{"compound": "Mg2Ag5Ga2", "space_group": "C2/c, no. 15", "method": "r2SCAN", "mean Bader charge on magnesium atoms [e]": 1.56, "mean Bader charge on silver atoms [e]": -0.53, "mean Bader charge on gallium atoms [e]": -0.22}
{"compound": "RbCuPu2S4", "space_group": "Cmcm", "method": "r2SCAN shifted to the HSE06 gap", "computed optical absorption onset relative to Eg [eV]": 0.02, "threshold energy for direct absorption of 10 per micrometer [eV]": 1.66, "α_direct at λ = 589 nm [per μm]": 5.8, "theoretical maximum power conversion efficiency of a 0.5 μm thick solar cell from direct absorption [%]": 31.1}
{"compound": "Ba6Te3SeBr2", "space_group": "C2/m, no. 12", "method": "r2SCAN+rVV10", "density of electronic states at εF [per eV per atom]": 0.35}
{"compound": "Ra2FePuO6", "space_group": "Fm-3m, no. 225", "method": "r2SCAN+U", "computed bandgap energy [eV]": 1.60}